Formula & Case & Functional & Remark & TS distance between the Cl and Ge atoms that become bonded [Å] & d(B–Cl) at the TS (bond cleaved) [Å] & Lower bound on the magnitude of the imaginary frequency at the transition state [cm^-1] \\
\hline
otherwise clean germanium (001)-(2×1) surface & reaction BCl* → B* + Cl* (decomposition of an adsorbed fragment; the group's Cl moves to a surface Ge atom that is bonded to its site) bridging neighbouring atoms of two dimers in one row (Ge and Ge), A = 2.56 nm² per surface cell & r2SCAN+rVV10 & the reference surface relaxed to a lower form; the surface rearranged as it relaxed & 2.38 & 2.39 & 241 \\